At the HSE06 on r2SCAN geometries level, an O atom (bonded to 2 In and 1 Ga at 1.84 to 2.13 Å) in amorphous InGaZnO4 of low density (4.75 g/cm³) (defect-free, quenched sample 3) (remark: such values missed their lab check; a learned potential made the glass) shows a C_Q(¹⁷O) of 5.33 MHz.